First-principles data

Q: What does r2SCAN molecular dynamics give for one impact of a neutral 50 eV Ar atom on Si(111):H (one H per top Si atom) after exchange of 5.2 H per nm² for Cl (impinging normally, impact parameters 1.16 Å (Cl, 2.0 Å above the top) and 1.16 Å (Si, 0.1 Å below the top), slab 0 K) (remark: not checked against measurements; the slab is thin for this impact; one trajectory, not a mean)?
A: The kinetic energy E_k of Ar after scattering from the surface is 2.31 eV, the kinetic energy of reflected argon normalised to its impact energy (E/E_0) is 4.6 %, the angle of reflection θ_r of Ar relative to the normal is 28 deg and the lab-frame scattering angle of reflected Ar w.r.t. its incident direction is 152 deg.

Q: What does r2SCAN molecular dynamics give for one impact of a neutral 50 eV Ar atom on a-SiO₂ (free OH areal density 1.4 nm⁻²) (30° off-normal incidence, trajectory 1.65 Å from O 0.6 Å beneath the top and 1.90 Å from Si 1.2 Å beneath the top, 0 K substrate) (remark: not checked against measurements; one trajectory, not a mean; a learned potential made the glass)?
A: The kinetic energy E_k of Ar after scattering from the surface is 1.62 eV, the kinetic energy of reflected argon normalised to its impact energy (E/E_0) is 3.2 %, the angle of reflection θ_r of Ar relative to the normal is 29 deg and the lab-frame scattering angle of reflected Ar w.r.t. its incident direction is 121 deg.

Task: estimate the PBEsol molecular dynamics result for one impact of a neutral 75 eV Ar atom on fluorinated (1̄11)-oriented surface of monoclinic-phase HfO₂ with fluorine at 18.3 atoms per square nanometre (incident normally, aim point 0.1 Å from the uppermost atom, F, path passing F 1.8 Å above the top at 0.08 Å and Hf at the top at 0.69 Å, slab at 0 K) (remark: not checked against measurements; one trajectory, not a mean).
Answer: kinetic energy E_k of Ar after scattering from the surface 0.53 eV and kinetic energy of reflected argon normalised to its impact energy (E/E_0) 0.7 %

Task: estimate the r2SCAN molecular dynamics result for one impact of a neutral 25 eV Ar atom on Ge(100)-(2×1) surface with all dimers doubly occupied by Cl (one per dimer atom) (incident normally, aim point 0.1 Å from the uppermost atom, Cl, path passing Cl 2.0 Å above the top at 0.10 Å and Ge at the top at 0.69 Å, slab at 0 K) (remark: not checked against measurements; one trajectory, not a mean).
Answer: kinetic energy E_k of Ar after scattering from the surface 0.87 eV, kinetic energy of reflected argon normalised to its impact energy (E/E_0) 3.5 %, angle of reflection θ_r of Ar relative to the normal 28 deg and lab-frame scattering angle of reflected Ar w.r.t. its incident direction 152 deg

Q: What does r2SCAN molecular dynamics give for one impact of a neutral 15 eV Ar atom on adsorbate-free MgO(100) (incident along the normal, aimed at a point 0.1 Å from the middle of the widest gap between the top atoms, on a line that passes 1.40 Å from O at the top and 1.45 Å from Mg at the top, slab at 0 K) (remark: not checked against measurements; the total energy wasn't well conserved; one trajectory, not a mean)?
A: The kinetic energy E_k of Ar after scattering from the surface is 5.04 eV and the kinetic energy of reflected argon normalised to its impact energy (E/E_0) is 33.6 %.

Task: estimate the r2SCAN molecular dynamics result for one impact of a neutral 15 eV Ar atom on freestanding graphene (incident along the normal, aimed at a point 0.1 Å from the highest C atom, on a line that passes 0.10 Å from C at the top and 1.36 Å from C at the top, slab at 0 K) (remark: not checked against measurements; one trajectory, not a mean).
Answer: kinetic energy E_k of Ar after scattering from the surface 0.93 eV, kinetic energy of reflected argon normalised to its impact energy (E/E_0) 6.2 %, angle of reflection θ_r of Ar relative to the normal 0 deg and lab-frame scattering angle of reflected Ar w.r.t. its incident direction 180 deg

Q: What does r2SCAN molecular dynamics give for one impact of a neutral 50 eV Ar atom on adsorbate-free TiN(100) (incidence 0° from the normal, target 0.1 Å from the outermost atom, N, straight path 0.10 Å from N at the top and 0.10 Å from Ti located 2.2 Å below the top, T_slab = 0 K) (remark: not checked against measurements; one trajectory, not a mean)?
A: The kinetic energy E_k of Ar after scattering from the surface is 6.21 eV, the kinetic energy of reflected argon normalised to its impact energy (E/E_0) is 12.4 %, the angle of reflection θ_r of Ar relative to the normal is 14 deg and the lab-frame scattering angle of reflected Ar w.r.t. its incident direction is 166 deg.

Task: estimate the r2SCAN molecular dynamics result for one impact of a neutral 15 eV Ar atom on clean W(110) dosed with 14.2 F atoms per nm² (incident along the normal, aimed at a point 0.1 Å from the middle of the widest gap between the top atoms, on a line that passes 1.92 Å from F 1.6 Å above the top and 1.74 Å from F 1.2 Å above the top, slab at 0 K) (remark: not checked against measurements; one trajectory, not a mean).
Answer: kinetic energy E_k of Ar after scattering from the surface 5.17 eV, kinetic energy of reflected argon normalised to its impact energy (E/E_0) 34.4 %, angle of reflection θ_r of Ar relative to the normal 11 deg and lab-frame scattering angle of reflected Ar w.r.t. its incident direction 169 deg